## amorphous SiO₂ with 4.1 OH groups/nm², C atom (in C8H26N4Zr; bonded to 3 H and N; one of 8 alike) of reacted Zr(NMe2)4 (turned into C8H26N4Zr (with H2 from the slab, on O)), surface coverage 0.69 nm⁻²
r²SCAN ΔSCF on r²SCAN+rVV10 geometries results
remark: its lab check passed, but had no case like this; one small patch, and a learned potential made the glass; the surface is metastable, as it has a lower form; other products may be lower
EB(C 1s) (adsorbate-free surface E_vac = 0, calibrated to one experimental line): 291.38 eV